monoclinic Ag2F6PdSr (space group #14) by DFT-r2SCAN -> elastic stiffness C11 93.8 GPa, elastic stiffness C12 41.4 GPa, elastic stiffness C13 51.6 GPa, elastic stiffness C22 55.0 GPa, elastic stiffness C23 34.0 GPa, elastic stiffness C33 74.2 GPa
tetragonal CFe2MgMn (space group #123) by DFT-r2SCAN -> atomic volume 12.2 Å3/atom
ScSbO3 (space group C2/c), 121Sb Mössbauer spectrum by DFT-r2SCAN -> Sb isomer shift relative to InSb -4.63 mm/s, signed quadrupole coupling constant (QCC) of Sb 16.25 mm/s, Vzz(Sb) -37.1 ×10²¹ V/m², asymmetry parameter η of the Sb EFG tensor 0.36
Li2Ca7TlN2 (space group Cmmm) by DFT-r2SCAN -> distance between the nearest calcium and nitrogen atoms 2.29 Å, Li–Li nearest-neighbor distance 3.09 Å, distance between the nearest calcium and thallium atoms 3.42 Å